* monoclinic HfO2 (space group P21/c), Al on Hf's site next to Sn on Hf's site, charge 0, spin 1/2, about C1 symmetry, nucleus: Hf with 7 O at 2.03 to 2.28 Å, 2.28 Å from the atom with the most spin: r2SCAN on HSE06 geometries (remark: a lower, rearranged state exists) net spin on the atom (in its Voronoi cell) -0.011 electrons